antiperovskite Mn₃ZnC, no spin by TPSS -> N(E) within ~0.4 eV of EF 1.594 states/eV per atom
ordered W₀.₃₇₅Mo₀.₆₂₅N (P3m1, No. 156), +3% biaxial strain in the (0001) plane by PBEsol (remark: doubtful: the average over energy may be far from the value at the Fermi level itself, and can even change the other way) -> N(E) within ~0.4 eV of EF 0.387 states/eV per atom
PbSi₃C₃Sn (P3m1, No. 156), +1.5% uniaxial strain along [11-20] by rev-vdW-DF2 (remark: doubtful: the cells may differ in a second way, such as a distortion that only some of them made, so their differences needn't come from the stated change) -> N(E) within ~0.4 eV of EF 0.206 states/eV per atom, strain energy per atom 1.310 meV atom⁻¹
WMo2VS8 (Imm2) by LDA -> N(E) within ~0.4 eV of EF 0.274 states/eV per atom
Mo4Se3Te5 (Pm), at 8 GPa by rev-vdW-DF2 (remark: doubtful: the average over energy may be far from the value at the Fermi level itself, and can even change the other way) -> N(E) within ~0.4 eV of EF 0.346 states/eV per atom
Nb₂CN (P4/mmm, No. 123) by PBEsol -> N(E) within ~0.4 eV of EF 0.414 states/eV per atom
Ru₃PtNi₈ (C2/m, No. 12), on the lattice of Fe3PtNi8 by r2SCAN -> N(E) within ~0.4 eV of EF 1.551 states/eV per atom
Ge₈Si₇C (Cm, No. 8), at 6 GPa by MS2 -> N(E) within ~0.4 eV of EF 0.053 states/eV per atom
Hf₂TaNbC₄ (P4/mmm, No. 123) by PBEsol -> N(E) within ~0.4 eV of EF 0.268 states/eV per atom
Ti₇IrSi₈ (Pm, No. 6), -0.5% biaxial strain in the (001) plane by PBEsol -> N(E) within ~0.4 eV of EF 0.493 states/eV per atom, strain energy per atom 0.689 meV atom⁻¹, ⟨σ∥⟩ (tension positive) -1.356 GPa
Nb₅MoN₆ (Amm2, No. 38), +2% uniaxial strain along [010] by r2SCAN -> N(E) within ~0.4 eV of EF 0.200 states/eV per atom
LiScN₂Br₂ (P2₁/c, No. 14) by PBE -> N(E) within ~0.4 eV of EF 0.355 states/eV per atom
TiW2MoS8 (P3m1), +1.5% uniaxial strain along [11-20] by GFN1-xTB (tight binding) -> N(E) within ~0.4 eV of EF 0.255 states/eV per atom, strain energy per atom 1.870 meV atom⁻¹, uniaxial stress (tension positive) 2.257 GPa
TaCr₂ (P6₃/mmc, No. 194) by SCAN -> N(E) within ~0.4 eV of EF 0.888 states/eV per atom
Sn2Si6C5Ge3 (P3m1), +1.5% shear strain between [1-100] and [0001] by vdW-DF-cx -> N(E) within ~0.4 eV of EF 0.164 states/eV per atom
SrSiSb (R3, No. 146) by PBE+SOC -> N(E) within ~0.4 eV of EF 0.426 states/eV per atom
Al₅BN₃Sb₃ (Cm, No. 8), at 3 GPa by LDA -> N(E) within ~0.4 eV of EF 0.210 states/eV per atom
TaNb₅P₆ (Imm2, No. 44), +2.4% biaxial strain in the (010) plane, other dimensions held by PBE -> N(E) within ~0.4 eV of EF 0.284 states/eV per atom, strain energy per atom 22.49 meV atom⁻¹, ⟨σ∥⟩ (tension positive) 9.173 GPa
Ti₄Ta₃VC₈ (C2/m, No. 12), +2.4% uniaxial strain along [001] by PBE (remark: doubtful: the average over energy may be far from the value at the Fermi level itself, and can even change the other way) -> N(E) within ~0.4 eV of EF 0.356 states/eV per atom
Tl₅GaBi₆ (I4/mmm, No. 139) by PBEsol (remark: doubtful) -> N(E) within ~0.4 eV of EF 0.525 states/eV per atom
SnSi₇C₅Ge₃ (Pm, No. 6), +0.75% biaxial strain in the (010) plane by PBEsol -> N(E) within ~0.4 eV of EF 0.201 states/eV per atom, strain energy per atom 1.270 meV atom⁻¹, ⟨σ∥⟩ (tension positive) 2.044 GPa
TiHfCo₂Si₂ (P2₁/m, No. 11) by PBEsol -> N(E) within ~0.4 eV of EF 0.755 states/eV per atom
ordered Hf₀.₂₅Ti₀.₇₅Si (Pmn2₁, No. 31) by LDA (remark: doubtful: the average over energy may be far from the value at the Fermi level itself, and can even change the other way) -> N(E) within ~0.4 eV of EF 0.361 states/eV per atom
W₃MoS₂Te₆ (Pm, No. 6), +2% biaxial strain in the (001) plane by PBEsol -> N(E) within ~0.4 eV of EF 0.340 states/eV per atom